Computed values

| crystal | symmetry | functional | remark | formation energy [eV/atom] |
|---|---|---|---|---|
| monoclinic Pd2Si2TiW | P2_1/m, #11 | PET-OMat-S (machine-learned potential) | - | -0.54 |
| tetragonal AsNiPt5 | P4/mmm, #123 | SOGGA11 | - | -0.15 |
| rhombohedral ordered Sn0.1875Ge0.75Si0.0625 | R3m, #160 | r2SCAN meta-GGA | - | 0.06 |
| MnRh2Cd4 | P4/mmm | vdW-DF2 | doubtful: it includes the strain energy of another functional's geometry | 0.00 |
| orthorhombic AgCu4Ir3 | Pmm2, #25 | HSE06 hybrid DFT | doubtful: it includes the strain energy of another functional's geometry | 0.20 |
| PbSnMg2Se4 | R3m | PET-OMat-S (machine-learned potential) | - | -0.83 |
| orthorhombic CuPo2Rb2 | Ibam, #72 | r2SCAN meta-GGA | - | -0.62 |
| tetragonal C2RhU2 | I4/mmm, #139 | DFT (PBEsol) | - | -0.26 |
| LiMnAu2 | Fm-3m | r2SCAN meta-GGA | - | -0.44 |
| tetragonal CoFe4Ga5 | P4/mmm, #123 | rSCAN | doubtful: it includes the strain energy of another functional's geometry | 0.08 |
| rhombohedral C3NTi2Zr2 | R-3m, #166 | SevenNet-l3i5 (machine-learned potential) | - | -1.05 |
| tetragonal HgPb4Te5 | I4/mmm, #139 | HSE06 hybrid DFT | doubtful: it includes the strain energy of another functional's geometry | -0.36 |
| orthorhombic Eu2SeSnTe2 | Immm, #71 | N12 | doubtful: it includes the strain energy of another functional's geometry | -1.16 |
| cubic F6MoNaTl2 | Fm-3m, #225 | MS1 | - | -2.21 |
| tetragonal PbRu2Y3 | P4/mmm, #123 | DFT (PBEsol) | - | -0.38 |
| orthorhombic Al3IrScSn2Y2 | Amm2, #38 | vdW-DF | doubtful: it includes the strain energy of another functional's geometry | -0.75 |